Calculations on dissociative ionization of gaseous SiCl(SH) by electron impact to give SiCl + SH⁺ + 2 e⁻ with CCSD(T)//ωB97X-D3(BJ) (remark: not checked against measurements) yield a 0 K thermochemical threshold energy of 13.96 eV.
Calculations on the gas-phase ion-pair dissociation e⁻ + SiOI → SiI⁺ + O⁻ + e⁻ with r2SCAN-D4//ωB97X-D3(BJ) (remark: not checked against measurements) yield a 0 K thermochemical threshold energy of 11.70 eV.
With ωB97M-V//ωB97X-D3(BJ), we obtain for the insertion reaction MoOCl3 + SiH2 → MoO(SiH2Cl)Cl2 in the gas phase (remark: this method missed its lab check on transition metals' reaction enthalpies) a 298 K reaction enthalpy of -255.9 kJ/mol, a ΔG_rxn (100 °C, 1 bar) of -197.0 kJ/mol, a ΔG_rxn (200 °C, 1 bar) of -180.6 kJ/mol, a ΔG_rxn (300 °C, 1 bar) of -164.2 kJ/mol and a ΔG_rxn (400 °C, 1 bar) of -147.9 kJ/mol.
Calculations on a surface N atom (bonded to H and Si, and to Ru of the adsorbate; accepting an H bond from N; level with the adsorbate-free surface's top heavy atom) beside the adsorbed product of the step N-H* + Ru(EtCp)2 → N-Ru(EtCp)* + EtCpH on β-Si3N4(0001) slab terminated by 6.0 NH2 and 6.0 NH per square nanometer of surface (adsorbed at a surface density of 0.67 × 10¹⁴ per cm²) with PBEsol ΔSCF on r2SCAN+rVV10 geometries (remark: its lab check passed, but had no case like this; the product may have lower forms) yield a binding energy Eb of the nitrogen 1s level with respect to the vacuum level of the surface without adsorbates (calibrated to one measured line) of 400.82 eV and a N 1s binding energy shift relative to the substrate peak of 0.27 eV.
Calculations on interstitial zinc in zincblende SiGe (atomically ordered alloy, global-minimum geometry for each charge state q) with DD-r2SCAN (remark: not checked against measurements) yield a diagonal component of the isotropic elastic dipole tensor, P11 = P22 = P33 (charge state +1, EF at VBM, positive for lattice expansion) of 7.2 eV.
With B2GP-PLYP-D3(BJ)//ωB97X-D3(BJ), we obtain for the gas-phase ion-pair formation e⁻ + AuCl3 → AuCl2⁺ + Cl⁻ + e⁻ (remark: not checked against measurements; a ground state's spin is unsure) a 0 K thermochemical threshold energy of 8.69 eV.
With r2SCAN+rVV10, we obtain for one W atom on free-standing monolayer 1H-MoS2 with a 21.8° tilt boundary of pentagons and heptagons, with S-S bonds (where it lands, in a periodic sheet of 120 atoms) (remark: the cell has a second, opposite boundary; the spin state depends on the k-mesh) a HOMO level, with the atom-side vacuum level as zero of -5.50 eV and an absolute LUMO level on the vacuum scale, atom side of -5.43 eV.
Calculations on the fluorine–hydrogen complex (F(O)–H(i)) in m-hafnium oxide (at the O site with 3 Hf neighbors (average distance 2.08 Å), spin moment 1 μB in the -1 charge state and 0 μB in the -2 charge state, with the -2 charge state in a metastable structure) with DFT (r2SCAN) (remark: one charge is never the lowest (negative U); one charge would lose its carrier to a band; such values missed their lab check) yield a reorganization energy in charge state -1, from the optimized geometry of charge state -2 of 0.64 eV, a HR factor, q = -1, starting at the q = -2 geometry of 18, an effective harmonic phonon energy of the q = -1 potential energy curve in the -1/-2 configuration coordinate diagram of 24 meV and an effective harmonic phonon energy of the q = -2 potential energy curve in the -1/-2 configuration coordinate diagram of 22 meV.
With rev-vdW-DF2, we obtain for OH on (010)-oriented NiSi with a mixed Ni/Si terminating layer (crystal axes chosen so that b < a < c) a minimum adsorbate–surface O–Si distance of 1.66 Å and an oxygen–hydrogen bond length in the adsorbate of 0.97 Å.
Calculations on atomic F adlayer on Co/Si-terminated CoSi2(110) (slab cell with a surface area of 1.21 nm²) with rev-vdW-DF2 (remark: the surface itself rearranges; lies above a mixture of thinner and denser layers in rev-vdW-DF2; may be far too high, as forms that rebuild the surface were set aside) yield a work function for an areal density of 14.0 adsorbates per nm² of 6.66 eV and a Bader net charge per adsorbed species (mean) at 14.0/nm² of -0.81 e.
Calculations on gaseous CHCCHCCCHCHO (10 Pa in 100 Pa of N2) with unimolecular rate theory on ωB97M(2)//PBE0-D3(BJ) (remark: the same calculation in ωB97M-V missed its lab check on main-group rates; faster routes may be missing) yield a log10 of an upper bound on the total one-step unimolecular decomposition rate in s⁻¹ at 100 °C of -25.4, a log10 of an upper bound on the total one-step unimolecular decomposition rate in s⁻¹ at 200 °C of -16.4, a log10 of an upper bound on the total one-step unimolecular decomposition rate in s⁻¹ at 300 °C of -10.3, a log10 of an upper bound on the total one-step unimolecular decomposition rate in s⁻¹ at 400 °C of -5.9 and a temperature where the upper bound to the summed rate of one-step unimolecular decomposition pathways equals 0.01 s⁻¹ of 525 °C.
With a collision-limit estimate on CCSD(T)//PBE0-D3(BJ), we obtain for the gas-phase reaction WCl5(OH) → WCl4(OH) + Cl (remark: not checked against measurements) a log₁₀ of the upper-bound high-pressure-limit rate coefficient in s⁻¹ at 200 °C of -4.6, a log₁₀ of the upper-bound high-pressure-limit rate coefficient in s⁻¹ at 300 °C of -0.8 and a log₁₀ of the upper-bound high-pressure-limit rate coefficient in s⁻¹ at 400 °C of 1.8.